Calculated properties

Within LAK on r2SCAN geometries, Sb-doped Si3Ge (P-4m2, 1.04% of Si sites substituted, 3.8×10²⁰ cm⁻³) (ordered alloy host, neutral dopants in a periodic supercell, site with 2 Si and 2 Ge neighbors, lattice fixed at undoped r2SCAN values, C_2v site, without spin-orbit coupling) (remark: the same calculation in HSE06 missed its lab check; another form is close in energy, and other methods may prefer it; the sampled k-points may miss some valleys) is found to have a Fermi level above the valence band edge of 1.177 eV, an optical effective mass of the electrons of 0.442 m_e and a unscreened plasma energy of 1.08 eV.